Q: What does BEEF-vdW give for V_Bi× in a sheet of NiBi₂F₈ (supercell of 33 atoms)?
A: The net μ_spin per cell is 7 μB and the maximum local spin moment is 1.840 μB.

Q: What does r2SCAN give for Ca_Sr in orthorhombic perovskite strontium zirconium trioxide in Pnma (site fraction 1/8)?
A: The lattice parameter along the a axis is 5.832 Å, the length of lattice vector b is 8.185 Å, the c lattice constant is 5.769 Å, the average nearest-neighbor distance at the 8-coordinate dopant site is 2.638 Å and the atomic volume change ΔΩ/Ω0 is -0.825 %.

Q: What does HSE06 give for a MnNi₅Zn₆(001) slab in Immm (5.6-Å-thick slab)?
A: The density of states within about 0.2 eV of the Fermi energy is 0.295 states/eV per atom, the DOS spin polarization near EF is -20.00 % and the maximum local spin moment is 4.057 μB.

Q: What does PBEsol give for Ca2AgGaSe4 in I-42m?
A: The average electronic part of the relative permittivity is 5.923 and the isotropically averaged refractive index n(λ → ∞) is 2.434.

Task: estimate the rMS-RPBEl result for Ga₄PBiSb₂ in P4̄2m.
Answer: density of states within about 0.4 eV of the Fermi energy 0.069 states/eV per atom

Task: estimate the PBEsol result for an Au₃Ag₃Ga(101̄0) slab in P6₃/m (13.1-Å-thick slab).
Answer: work function 4.71 eV

Task: estimate the PBEsol result for MgLaRu in P31m.
Answer: density of states within about 0.4 eV of the Fermi energy 0.581 states/eV per atom

Q: What does N12 give for V_Mg× (site 1 of 2) in Mg₂HgZn₂S₅ in Cm (30-atom cell, μi = μi(pure element)) (remark: doubtful: it includes the strain energy of another functional's geometry)?
A: The E_f is 5.36 eV.

Task: estimate the rMS-RPBEl result for P_N in tetracobalt nitride in Pm3̄m (site fraction 1/8).
Answer: density of states within about 0.4 eV of the Fermi energy 0.779 states/eV per atom, DOS spin polarization near EF -67.08 %, net μ_spin per cell 48.14 μB and maximum local spin moment 2.084 μB

Task: estimate the vdW-DF3-opt1 result for an Au₃In₅Sn(100) slab in Imm2 (9.2-Å-thick slab).
Answer: work function 4.44 eV

Q: What does HSE06 give for a neutral Pt vacancy (site 1 of 2) in TaPt in Pmma (24-atom cell, Ta-rich) (remark: doubtful: it includes the strain energy of another functional's geometry)?
A: The E_f is 2.39 eV.

Q: What does r2SCAN give for YCu3P2 in P-3m1?
A: The heat of formation is -0.65 eV per atom.

Task: estimate the r2SCAN result for Ni_Fe in NbFeB₄ in P6/mmm (site fraction 1/4).
Answer: density of states within about 0.4 eV of the Fermi energy 0.319 states/eV per atom

Task: estimate the r2SCAN result for Mo_P in copper selenophosphate in Pmn2₁ (site fraction 1/4).
Answer: net μ_spin per cell 1 μB and maximum local spin moment 0.856 μB

Q: What does PBEsol give for Ni substituting for Zn (9-fold site) in Y2PtZn5 in P21/m (1 in 20)?
A: The ΔE_sub is 0.08 eV.

Task: estimate the r²SCAN+D4 result for V_S× (site 1 of 3) in MgZn₅S₃Te₃ in P3m1 (supercell of 36 atoms).
Answer: calculated largest eigenvalue gap in the neighborhood of the Fermi level 0.907 eV and calculated HOMO-LUMO energy gap ΔEHL 0.907 eV

Task: estimate the PBEsol result for a neutral Ba vacancy in BaY3Ru in P63/mmc (30-atom cell, from the pure elements).
Answer: E_f 1.57 eV

Q: What does PBEsol give for ordered Ta₂Ge₀.₅Si₀.₅ in P4/mcc?
A: The density of states within about 0.4 eV of the Fermi energy is 0.594 states/eV per atom, the Hill-averaged shear modulus GH is 107.1 GPa, the E_VRH is 276.6 GPa, the elastic modulus C11 is 335.5 GPa, the elastic modulus C12 is 169.4 GPa and the elastic modulus C13 is 164.9 GPa.

Task: estimate the HSE06+D3(BJ) result for a neutral Cl vacancy (3-fold site) in NaAgCl6 in P-1 (32-atom cell).
Answer: calculated largest eigenvalue gap in the neighborhood of the Fermi level 2.069 eV, calculated HOMO-LUMO energy gap ΔEHL 1.349 eV, net μ_spin per cell 1 μB and maximum local spin moment 0.352 μB

Task: estimate the WC result for a Ba₃Ga₂Ge₂(010) slab in Immm (5.0-Å-thick slab) (remark: doubtful: it includes the strain energy of another functional's geometry).
Answer: E_surf 0.86 J/m^2

Task: estimate the r²SCAN+D3(BJ) result for Zn_Mg× in MgZnSiO₄ in Pmc2₁ (28-atom cell, μi = μi(pure element)).
Answer: E_f 2.94 eV

Q: What does LDA give for a Ti₄CrAlN₂(112̄0) slab in P6̄m2 (4.4-Å-thick slab) (remark: doubtful: it includes the strain energy of another functional's geometry)?
A: The E_surf is 2.57 J/m^2.

Q: What does r2SCAN give for BaPbCr₂O₈ in I4̄?
A: The heat of formation is -2.09 eV per atom.

Q: What does LDA give for a two-dimensional crystal of ScBiSb₂Se₆ in Cm (2-layer)?
A: The energy of cleavage is 0.28 J/m^2.